Relaxed structures from a DFT study of CH3N(CH2)CH2 adsorbed on Al-terminated Ni2Al3(10-11)

They can include metastable forms and reference structures, such as a clean host or a free molecule. Learned potentials proposed many of the starting structures, and made any amorphous part.

A slab (Al60C3H7NNi30), relaxed in rev-vdW-DF2 with the first 50 atoms held:
101
Lattice="11.7163 0 0 -5.5533 10.3166 0 0 0 25" pbc="T T F"
Al 5.361 1.13 6
Al 1.908 3.193 6
Al -1.546 5.256 6
Al 6.716 7.32 6
Al 3.262 9.383 6
Al 2.685 0.572 6.107
Al 8.154 1.882 6.054
Al -0.769 2.635 6.107
Al 4.7 3.946 6.054
Al 7.493 4.698 6.107
Al 1.246 6.009 6.054
Al 4.039 6.762 6.107
Al -2.208 8.072 6.054
Al 0.585 8.825 6.107
Al 6.055 10.136 6.054
Ni 9.837 0.777 7.418
Ni 6.383 2.841 7.418
Ni 2.929 4.904 7.418
Ni -0.524 6.967 7.418
Ni -3.978 9.031 7.418
Ni 7.162 0.221 7.528
Ni 3.708 2.284 7.528
Ni 0.254 4.348 7.528
Ni -3.2 6.411 7.528
Ni 5.063 8.474 7.528
Al 2.598 0.427 8.839
Al -0.856 2.49 8.839
Al 7.407 4.553 8.839
Al 3.953 6.617 8.839
Al 0.499 8.68 8.839
Al 5.391 1.179 8.892
Al 8.184 1.932 8.946
Al 1.937 3.243 8.892
Al 4.73 3.995 8.946
Al -1.517 5.306 8.892
Al 1.276 6.059 8.946
Al 6.746 7.369 8.892
Al -2.178 8.122 8.946
Al 3.292 9.433 8.892
Al 6.085 10.185 8.946
Ni 7.074 0.074 10.257
Ni 3.62 2.138 10.257
Ni 0.166 4.201 10.257
Ni -3.287 6.264 10.257
Ni 4.975 8.328 10.257
Ni 0.945 1.582 10.366
Ni 9.207 3.645 10.366
Ni 5.753 5.708 10.366
Ni 2.299 7.771 10.366
Ni -1.155 9.835 10.366
Al 4.677 3.867 11.639
Al 1.217 5.918 11.648
Al -2.273 8.003 11.648
Al 5.997 10.078 11.639
Al 2.592 0.452 11.714
Al 8.095 1.784 11.667
Al -1.472 5.38 11.679
Al 3.978 6.623 11.714
Al 0.525 8.724 11.716
Al 5.407 1.228 11.751
Al -0.816 2.542 11.77
Al 1.987 3.275 11.769
Al 7.434 4.613 11.77
Al 6.75 7.429 11.769
Al 3.327 9.469 11.751
Ni 9.101 3.467 13.13
Ni 9.859 0.859 13.239
Ni 6.445 2.898 13.239
Ni -0.463 7.07 13.205
Ni 2.195 7.586 13.198
Ni -1.268 9.655 13.198
Ni 0.786 1.392 13.293
Ni 2.982 4.994 13.271
Ni 5.662 5.479 13.293
Ni -3.924 9.119 13.271
Al -1.547 5.255 14.296
Al 2.76 0.711 14.438
Al 5.442 1.067 14.43
Al 4.482 3.567 14.369
Al 1.078 5.775 14.438
Al 4.126 6.894 14.438
Al -2.334 7.813 14.438
Al 3.169 9.424 14.429
Al 5.825 9.764 14.369
Al 1.783 3.229 14.46
Al 6.806 7.227 14.46
Al 0.592 8.836 14.498
Al 8.069 1.74 14.594
Al -0.888 2.618 14.681
Al 7.534 4.586 14.681
N 8.465 2.403 16.483
C 9.982 2.482 16.55
C 7.817 3.776 16.55
H 10.327 1.536 16.998
H 6.82 3.631 16.999
H 8.399 4.4 17.25
H -1.461 3.291 17.25
H 8.395 0.545 17.506
H 6.862 1.461 17.505
C 7.955 1.55 17.585
H 8.221 1.997 18.557

A slab (Al60C3H7NNi30), relaxed in rev-vdW-DF2 with the first 50 atoms held:
101
Lattice="11.7163 0 0 -5.5533 10.3166 0 0 0 25" pbc="T T F"
Al 5.361 1.13 6
Al 1.908 3.193 6
Al -1.546 5.256 6
Al 6.716 7.32 6
Al 3.262 9.383 6
Al 2.685 0.572 6.107
Al 8.154 1.882 6.054
Al -0.769 2.635 6.107
Al 4.7 3.946 6.054
Al 7.493 4.698 6.107
Al 1.246 6.009 6.054
Al 4.039 6.762 6.107
Al -2.208 8.072 6.054
Al 0.585 8.825 6.107
Al 6.055 10.136 6.054
Ni 9.837 0.777 7.418
Ni 6.383 2.841 7.418
Ni 2.929 4.904 7.418
Ni -0.524 6.967 7.418
Ni -3.978 9.031 7.418
Ni 7.162 0.221 7.528
Ni 3.708 2.284 7.528
Ni 0.254 4.348 7.528
Ni -3.2 6.411 7.528
Ni 5.063 8.474 7.528
Al 2.598 0.427 8.839
Al -0.856 2.49 8.839
Al 7.407 4.553 8.839
Al 3.953 6.617 8.839
Al 0.499 8.68 8.839
Al 5.391 1.179 8.892
Al 8.184 1.932 8.946
Al 1.937 3.243 8.892
Al 4.73 3.995 8.946
Al -1.517 5.306 8.892
Al 1.276 6.059 8.946
Al 6.746 7.369 8.892
Al -2.178 8.122 8.946
Al 3.292 9.433 8.892
Al 6.085 10.185 8.946
Ni 7.074 0.074 10.257
Ni 3.62 2.138 10.257
Ni 0.166 4.201 10.257
Ni -3.287 6.264 10.257
Ni 4.975 8.328 10.257
Ni 0.945 1.582 10.366
Ni 9.207 3.645 10.366
Ni 5.753 5.708 10.366
Ni 2.299 7.771 10.366
Ni -1.155 9.835 10.366
Al 4.647 3.87 11.638
Al 1.195 5.934 11.64
Al -2.254 7.983 11.634
Al 2.624 0.45 11.714
Al 5.416 1.262 11.689
Al 8.106 1.782 11.693
Al -0.853 2.5 11.708
Al 7.423 4.573 11.707
Al 3.97 6.653 11.723
Al 5.993 10.05 11.65
Al 1.958 3.285 11.757
Al -1.495 5.339 11.776
Al 6.772 7.41 11.761
Al 0.524 8.729 11.752
Al 3.318 9.473 11.788
Ni 0.862 1.41 13.149
Ni 6.453 2.937 13.249
Ni 9.097 3.455 13.225
Ni 2.984 4.963 13.243
Ni 5.644 5.537 13.179
Ni 2.186 7.611 13.215
Ni -1.276 9.622 13.202
Ni 9.859 0.86 13.282
Ni -0.476 7.042 13.266
Ni -3.943 9.112 13.256
Al 5.352 1.12 14.31
Al 4.57 3.682 14.417
Al 1.104 5.73 14.405
Al -2.405 7.769 14.403
Al 5.933 9.96 14.434
Al 2.725 0.61 14.473
Al -0.708 2.671 14.456
Al 1.933 3.147 14.458
Al 7.528 4.792 14.465
Al -1.539 5.222 14.473
Al 4.034 6.759 14.483
Al 6.629 7.345 14.463
Al 8.018 1.713 14.615
Al 0.558 8.826 14.579
Al 3.335 9.33 14.553
C 8.103 0.938 16.507
C 1.267 9.097 16.479
N 2.635 9.743 16.455
H 9.053 1.29 16.946
H 1.407 8.083 16.894
H 7.292 1.222 17.201
H 0.619 9.653 17.179
H 3.542 8.148 17.521
H 4.467 9.677 17.52
C 3.458 9.243 17.582
H 2.993 9.528 18.541

A slab (Al60C3H7NNi30), relaxed in rev-vdW-DF2 with the first 50 atoms held:
101
Lattice="11.7163 0 0 -5.5533 10.3166 0 0 0 25" pbc="T T F"
Al 5.361 1.13 6
Al 1.908 3.193 6
Al -1.546 5.256 6
Al 6.716 7.32 6
Al 3.262 9.383 6
Al 2.685 0.572 6.107
Al 8.154 1.882 6.054
Al -0.769 2.635 6.107
Al 4.7 3.946 6.054
Al 7.493 4.698 6.107
Al 1.246 6.009 6.054
Al 4.039 6.762 6.107
Al -2.208 8.072 6.054
Al 0.585 8.825 6.107
Al 6.055 10.136 6.054
Ni 9.837 0.777 7.418
Ni 6.383 2.841 7.418
Ni 2.929 4.904 7.418
Ni -0.524 6.967 7.418
Ni -3.978 9.031 7.418
Ni 7.162 0.221 7.528
Ni 3.708 2.284 7.528
Ni 0.254 4.348 7.528
Ni -3.2 6.411 7.528
Ni 5.063 8.474 7.528
Al 2.598 0.427 8.839
Al -0.856 2.49 8.839
Al 7.407 4.553 8.839
Al 3.953 6.617 8.839
Al 0.499 8.68 8.839
Al 5.391 1.179 8.892
Al 8.184 1.932 8.946
Al 1.937 3.243 8.892
Al 4.73 3.995 8.946
Al -1.517 5.306 8.892
Al 1.276 6.059 8.946
Al 6.746 7.369 8.892
Al -2.178 8.122 8.946
Al 3.292 9.433 8.892
Al 6.085 10.185 8.946
Ni 7.074 0.074 10.257
Ni 3.62 2.138 10.257
Ni 0.166 4.201 10.257
Ni -3.287 6.264 10.257
Ni 4.975 8.328 10.257
Ni 0.945 1.582 10.366
Ni 9.207 3.645 10.366
Ni 5.753 5.708 10.366
Ni 2.299 7.771 10.366
Ni -1.155 9.835 10.366
Al 8.112 1.791 11.638
Al 4.646 3.866 11.627
Al -2.251 7.991 11.64
Al 5.997 10.055 11.649
Al 2.607 0.435 11.706
Al -0.831 2.522 11.748
Al 7.421 4.567 11.685
Al -1.504 5.362 11.741
Al 1.18 5.901 11.704
Al 3.953 6.607 11.671
Al 0.502 8.711 11.722
Al 5.406 1.229 11.764
Al 1.975 3.275 11.759
Al 6.768 7.411 11.777
Al 3.312 9.46 11.816
Ni 2.201 7.634 13.137
Ni 0.834 1.402 13.204
Ni 6.424 2.959 13.225
Ni 9.108 3.454 13.182
Ni 5.665 5.505 13.172
Ni -0.437 7.021 13.249
Ni -1.279 9.641 13.232
Ni 9.866 0.821 13.307
Ni 2.948 4.998 13.274
Ni -3.912 9.112 13.277
Al 2.752 0.731 14.441
Al 7.964 1.626 14.386
Al 1.735 3.299 14.441
Al 4.471 3.613 14.367
Al 7.604 4.805 14.417
Al -1.371 5.15 14.399
Al 4.109 6.819 14.358
Al -2.362 7.706 14.378
Al 5.903 9.849 14.421
Al 5.407 1.091 14.451
Al 6.703 7.3 14.486
Al 0.562 8.808 14.547
Al -0.81 2.572 14.555
Al 3.25 9.324 14.646
Al 1.277 6.02 14.727
N 1.099 8.398 16.474
C 2.461 9.064 16.546
C 1.216 6.888 16.582
H 2.309 10.059 16.992
H 0.287 6.532 17.056
H 3.096 8.483 17.238
H 2.043 6.652 17.274
H -0.79 8.459 17.438
H 0.1 10.012 17.419
C 0.204 8.922 17.533
H 0.621 8.692 18.527
